Computed values

* hexagonal lanthanum oxide, yttrium–aluminum defect pair (Y(La)–Al(La)), charge +1, spin 1/2, about C1 symmetry, nucleus: La with 7 O at 2.35 to 2.69 Å, 2.6 Å from the atom with the most spin: HSE06 (remark: a lower, rearranged state exists; the isotropic part lacks core polarization) isotropic ¹³⁹La hyperfine coupling a -27.5 MHz, axial ¹³⁹La hyperfine coupling b (A∥ = a + 2b) 4.97 MHz